Task: estimate the GGA-PBEsol result for V_{Cl} (q = 0) in K3ClI2 (C2/m, no. 12) (24-atom supercell, +2.4% in-plane biaxial strain, (11-20)-oriented in the ordered crystal's frame).
Answer: average outward relaxation of the first-neighbor shell around the defect 0.086 Å and largest displacement of a host atom 0.126 Å

Q: What does GGA-PBE give for V_{Sb} (q = 0) (site 1 of 6) in Sb6SeTe8 (P1, no. 1) (30-atom simulation cell)?
A: The average outward relaxation of the first-neighbor shell around the defect is 0.002 Å and the largest displacement of a host atom is 0.210 Å.

Q: What does GGA-PBEsol give for V_{In} (q = 0) (site 1 of 4) in In2AlP2Sb (P3m1, no. 156) (36-atom simulation cell)?
A: The average outward relaxation of the first-neighbor shell around the defect is -0.478 Å and the largest displacement of a host atom is 0.582 Å.

Task: estimate the GGA-PBE result for a neutral Fe vacancy (next to 4 B, 4 Co and 7 Fe) in Fe3CoB2 (Fmm2) (36-atom cell).
Answer: average outward relaxation of the first-neighbor shell around the defect -0.039 Å and largest displacement of a host atom 0.150 Å